DFT results

* monoclinic zirconia, Y<sub>Zr</sub>-Ta<sub>Zr</sub> associate, charge state 0: r2SCAN meta-GGA Bader charge on a single O atom at 3.0 Å from the defect centre, the lower of 2 distinct values there -1.37 e, Bader charge on a single O atom at 3.0 Å from the defect centre, the higher of 2 distinct values there -1.28 e, Bader effective charge of an individual O atom at a distance of 3.4 Å from the defect center -1.37 e, average Bader charge of 2 O atoms 3.8 Å from the defect center -1.35 e, Bader effective charge of an individual O atom at a distance of 4.0 Å from the defect center -1.33 e, Bader effective charge of an individual O atom at a distance of 4.2 Å from the defect center -1.36 e
* hydroxyl-terminated α-Al<sub>2</sub>O<sub>3</sub>(0001) at a bridging OH coverage of 15.3 nm⁻², surface O atom (bonded to H and 2 Al, and to Al of the adsorbate; 0.1 Å above the adsorbate-free surface's top heavy atom) beside the adsorbed product of the step O-H* + O-AlBr2* → (O)2AlBr* + HBr (earlier: AlBr3 monomer binds at O-H and loses Br as HBr), surface concentration Γ = 0.73 nm⁻²: r²SCAN on r²SCAN+rVV10 geometries (remark: the product may have lower forms) ground-state Bader charge of O -1.52 e, final-state partial charge on O from Bader analysis, including the charge of the core hole -0.96 e
* surface-hydroxylated m-HfO<sub>2</sub>(001) (7.6 OH_br/nm²), surface O atom (bonded to H and 2 Hf, and to Al of the adsorbate; 0.1 Å above the adsorbate-free surface's top heavy atom; one of 2 alike) beside reacted AlCl3 (split into AlCl2 (on Hf and O) and Cl (on Hf)), surface concentration Γ = 0.95 nm⁻²: r²SCAN on r²SCAN+rVV10 geometries (remark: other products may be lower) ground-state Bader charge of O -1.45 e, final-state partial charge on O from Bader analysis, including the charge of the core hole -0.90 e, full span of initial-state O 1s XPS shifts within the set of like atoms (highest − lowest) 0.24 eV
* a-SiO<sub>2</sub> with OH coverage of 4.1 nm⁻², surface O atom (bonded to Si; accepting an H bond from O; 0.7 Å below the adsorbate-free surface's top heavy atom) beside intact adsorbed OH, surface concentration Γ = 0.69 nm⁻²: r²SCAN on r²SCAN+rVV10 geometries (remark: one small patch, and a learned potential made the glass; the surface is metastable, as it has a lower form; a bond of the surface opens; less sure, as electrons probably drifted into a level that the hole pulls down) final-state partial charge on O from Bader analysis, including the charge of the core hole -0.56 e, O local magnetic moment (spin part, with core hole) 0.32 Bohr magnetons
* bare hexagonal La<sub>2</sub>O<sub>3</sub>(0001) surface, surface O atom (bonded to 3 La, and to Si of the adsorbate; 0.7 Å above the adsorbate-free surface's top heavy atom; one of 2 alike) beside reacted Si2Cl6 (split into Cl4Si2 (on La and O) and 2 × Cl (on La)), surface concentration Γ = 0.83 nm⁻²: r²SCAN on r²SCAN+rVV10 geometries (remark: other products may be lower; a little less sure, as it converged slowly) final-state partial charge on O from Bader analysis, including the charge of the core hole -0.91 e
* ordered Hf<sub>0.5</sub>Zr<sub>0.5</sub>O<sub>2</sub> in Pc, No. 7, Y<sub>Zr</sub>-F<sub>O</sub> associate, polar orthorhombic phase, alternating Hf/Zr (001) layers, charge state 0, O site coordinated by 2 Zr (2.04–2.16 Å) and 1 Hf (2.13 Å): r2SCAN meta-GGA Bader effective charge of an individual O atom at a distance of 2.3 Å from the defect center -1.33 e, Bader effective charge of an individual O atom at a distance of 2.4 Å from the defect center -1.35 e, Bader effective charge of an individual O atom at a distance of 2.5 Å from the defect center -1.33 e, Bader effective charge of an individual O atom at a distance of 2.7 Å from the defect center -1.34 e, Bader effective charge of an individual O atom at a distance of 2.8 Å from the defect center -1.35 e, Bader effective charge of an individual O atom at a distance of 2.9 Å from the defect center -1.36 e